## triclinic CuPtF6 (P-1)
DFT-PBE results
net spin moment: 0.12 μB per atom

## Ca2NbN2 (R3m)
r2SCAN+rVV10 results
net spin moment: 0.00 μB per atom

## LiAlTe2 (I-42d)
DFT (r2SCAN) results
net spin moment: 0.00 μB per atom

## trigonal MgCdFe2S5 (P3m1)
DFT (r2SCAN) results
net spin moment: 0.00 μB per atom